First-principles data

At the r²SCAN level, Ag1 Ga1 Mg1 Y1 (F-43m) shows a g(EF) of 0.32 per eV per atom.
According to r²SCAN, Cu1 Gd2 Ir2 (Immm) has a g(EF) of 0.54 per eV per atom.
According to r²SCAN, Co6 Fe1 Zr2 (C2/m) has a g(EF) of 0.80 per eV per atom.
According to r²SCAN, La4 O1 Sn2 (I4/mmm) has a g(EF) of 0.47 per eV per atom.
At the r²SCAN level, Cu1 Pd1 Sr3 (P21/m) shows a g(EF) of 0.59 per eV per atom.
At the r²SCAN level, La4Ni2In3 (P2/m) shows a g(EF) of 0.75 per eV per atom.
According to r²SCAN, Cr1 Ir5 (Cmmm) has a g(EF) of 0.75 per eV per atom.
At the r²SCAN level, Ag1 Ca5 Pt4 (P4/mmm) shows a g(EF) of 0.18 per eV per atom.